Mg3YAu4 (space group P4/mmm, no. 123)
functional: PET-OMAD-S (machine-learned potential)
remark: without LO-TO splitting
highest zone-center phonon: 257 cm-1

AgHg2InS4 (space group I-42m, no. 121), +3% uniaxial deformation along [001], cell otherwise fixed
functional: LDA
remark: without LO-TO splitting
highest zone-center phonon: 299 cm-1

HfCuNiAl (space group P6_3mc, no. 186)
functional: MACE-MPA-0 (machine-learned potential)
remark: without LO-TO splitting
highest zone-center phonon: 322 cm-1

ordered Cu2Al0.5Ga0.5S3 (space group Cm, no. 8), under biaxial strain of +2.4% in the (001) plane, other dimensions fixed
functional: PBEsol
remark: without LO-TO splitting
highest zone-center phonon: 407 cm-1

ordered BiTeI0.75Cl0.25 (space group Cm, no. 8)
functional: rVV10
remark: without LO-TO splitting
highest zone-center phonon: 158 cm-1

GaB3Sb2As2 (space group Cm, no. 8)
functional: SOGGA
remark: without LO-TO splitting
highest zone-center phonon: 643 cm-1

Mo2N (space group R-3m), at 8 GPa
functional: HSE06
remark: without LO-TO splitting
highest zone-center phonon: 689 cm-1

K5PS (space group P4/mmm)
functional: SOGGA
remark: without LO-TO splitting
highest zone-center phonon: 182 cm-1

PbSnSSe (space group P2/m)
functional: r2SCAN
remark: without LO-TO splitting
highest zone-center phonon: 204 cm-1

Sb2Se (space group P4/nmm)
functional: rVV10
remark: without LO-TO splitting
highest zone-center phonon: 142 cm-1

ScZn3GaSe6 (space group R3m, no. 160)
functional: rVV10
remark: without LO-TO splitting
highest zone-center phonon: 276 cm-1

Pt5Se6Te4 (space group P3m1), +2.25% uniaxial strain along [11-20], other dimensions held
functional: r2SCAN+D3(BJ)
remark: without LO-TO splitting
highest zone-center phonon: 207 cm-1

SnHgSeTe (space group Pmc21)
functional: r2SCAN+rVV10
remark: without LO-TO splitting
highest zone-center phonon: 168 cm-1

fluorite-type platinum dialuminide, [111] axis strained uniaxially by +2.4%
functional: r2SCAN
remark: without LO-TO splitting
highest zone-center phonon: 294 cm-1

HfTiNbN3 (space group I4mm, no. 107)
functional: SevenNet-0 (machine-learned potential)
remark: without LO-TO splitting
highest zone-center phonon: 631 cm-1

Gd2Rh6BC (space group Fm-3m, no. 225)
functional: MACE-MPA-0 (machine-learned potential)
remark: without LO-TO splitting
highest zone-center phonon: 527 cm-1

Cs2SeN2 (space group R-3m, no. 166)
functional: MACE-MPA-0 (machine-learned potential)
remark: doubtful: it relaxed to a cell whose proportions differ from the given one's by over 8%; without LO-TO splitting
highest zone-center phonon: 2213 cm-1

GaB2P3 (space group P3m1, no. 156), 4 GPa
functional: PBEsol
remark: without LO-TO splitting
highest zone-center phonon: 767 cm-1

cadmium diarsenide (CdAs2) (space group I4_122, no. 98)
functional: r2SCAN
remark: without LO-TO splitting
highest zone-center phonon: 255 cm-1

Te4As3PI4 (space group P3m1)
functional: rVV10
remark: without LO-TO splitting
highest zone-center phonon: 239 cm-1

NiAs-type magnesium telluride (space group P6_3/mmc, no. 194), +4.5% [1-100]/[11-20] shear strain
functional: PBEsol
remark: without LO-TO splitting
highest zone-center phonon: 307 cm-1

RaInO6I (space group P312, no. 149)
functional: r2SCAN
remark: without LO-TO splitting
highest zone-center phonon: 690 cm-1

SnSb4Te7 (space group P-3m1)
functional: rVV10
remark: without LO-TO splitting
highest zone-center phonon: 155 cm-1

C15 NbCr2, +2.4% uniaxial deformation along [110], cell otherwise fixed
functional: HSE06
remark: without LO-TO splitting
highest zone-center phonon: 397 cm-1

Na2CdCl2Br2 (space group I4/mmm, no. 139)
functional: r2SCAN
remark: without LO-TO splitting
highest zone-center phonon: 271 cm-1

Mg4LaY (space group F-43m)
functional: r2SCAN
remark: without LO-TO splitting
highest zone-center phonon: 318 cm-1

MnPd2Pb (space group Fm-3m, no. 225)
functional: LDA
remark: without LO-TO splitting
highest zone-center phonon: 166 cm-1

Ba3ZnO (space group Pm-3m, no. 221), in the unit cell of Ca3ZnO
functional: PBEsol
remark: without LO-TO splitting
highest zone-center phonon: 379 cm-1

Na2ScInCl6 (space group R3, no. 146)
functional: PBEsol
remark: without LO-TO splitting
highest zone-center phonon: 277 cm-1

MoP2 (space group C2/m), at 9 GPa
functional: PBEsol
remark: without LO-TO splitting
highest zone-center phonon: 518 cm-1

CaScLi2Ga2 (space group P-3m1, no. 164), in the unit cell of CaScCu2Ga2
functional: HISS
remark: without LO-TO splitting
highest zone-center phonon: 476 cm-1

Fr2MoOI5 (space group I4mm, no. 107), [110] axis strained uniaxially by -1.5%
functional: r2SCAN
remark: not the ground state; without LO-TO splitting
highest zone-center phonon: 983 cm-1